DFT results

crystal & space group & system & method & result \\
\hline
La2TiIr4Ge3 & C222 & - & TM & DOS within ~0.4 eV of E$_F$ 0.666 states/eV per atom \\
Al$_3$Y$_4$Zn & #123 & substitutional Hf impurity at the Y site (next to 4 Al and 4 Zn), 6.25% Hf & DFT-LDA & DOS within ~0.4 eV of E$_F$ 0.675 states/eV per atom \\
Ca$_2$GaGe$_4$Zn$_3$ & #115 & neutral missing Zn atom (5-fold site), 30-atom cell & r2SCAN meta-GGA & DOS within ~0.4 eV of E$_F$ 0.250 states/eV per atom \\
CaGe$_3$Zn$_4$ & #123 & substitutional Ga impurity at the Ge site (5-fold site), 1 in 12 & HSE06 hybrid DFT & DOS within ~0.4 eV of E$_F$ 0.150 states/eV per atom \\
Ir$_2$LaZr$_2$ & #139 & - & vdW-DF-C09 & DOS within ~0.4 eV of E$_F$ 0.764 states/eV per atom \\
Ti2Co3NiSiGe3 & P1 & - & r2SCAN meta-GGA & DOS within ~0.4 eV of E$_F$ 0.708 states/eV per atom; mixing energy relative to Ti$_2$Co$_3$NiSi$_4$ and Ti$_2$Co$_3$NiGe$_4$ in the C222 structure 0.627 meV/atom \\
La$_4$Mg$_3$ & #65 & substitutional Sn impurity at the Mg site, 1 in 12 & GGA-PBEsol & DOS within ~0.4 eV of E$_F$ 1.332 states/eV per atom \\
Cu3Au-type MnPt$_3$ & - & substitutional Al impurity at the Pt site, 1 in 24 & HSE12 & DOS within ~0.4 eV of E$_F$ 0.387 states/eV per atom; spin polarization P close to the Fermi level 5.85 %; highest spin magnetic moment among all atomic sites 4.405 μB \\
Au$_7$Ga$_4$Y$_3$ & #2 & - & HSE06 hybrid DFT & DOS within ~0.4 eV of E$_F$ 0.389 states/eV per atom \\
MnFeZrSi2 & I-4m2 & Mo substituting for Zr, 1 in 5 & r2SCAN+rVV10 & DOS within ~0.4 eV of E$_F$ 0.445 states/eV per atom; spin polarization P close to the Fermi level 9.14 %; total spin magnetic moment of the cell 25.51 μB; highest spin magnetic moment among all atomic sites 2.881 μB \\
AlCr$_4$W & #216 & substitutional Co impurity at the Cr site, 1 in 16 & rMS-RPBEl & DOS within ~0.4 eV of E$_F$ 0.773 states/eV per atom \\
Au$_2$BaGaMg & #119 & - & AM05 & DOS within ~0.4 eV of E$_F$ 0.514 states/eV per atom \\